Computed values

When the etch step (*C)3SiH + HF(g) → (*C)2SiHF + *CH (HF breaking the Si-C back bond) on 4H-SiC(0001):H (1 H per top Si) (lateral cell size: 0.98 nm²) is calculated with r2SCAN+rVV10 (remark: on the hexagonally stacked one of this polytype's two terraces), the new Si-F bond length in the product is 1.61 Å and the new C-H bond length in the product is 1.08 Å.